DFT results

Compound	Symmetry	Case	Theory	Bader charge of Cr [e]	Magnetic moment of Cr [μB]	Relaxation volume [Å³]	Shortest Cr-Ru distance [Å]	Shortest Cr-Ti distance [Å]
cubic RuTi	Pm-3m, no. 221	Cr dopant on a Ti site	r2SCAN	0.76	2.42	-2.0	2.66	3.03